| crystal | space group | method | calculated Eg^dir [eV] | calculated energy gap including spin-orbit interaction [eV] |
|---|---|---|---|---|
| Mn4SnO8 | C2/m, #12 | HSE06 | 3.04 | 3.04 |
| Li2CuW2O8 | P-1, #2 | HSE06 | 3.82 | 3.70 |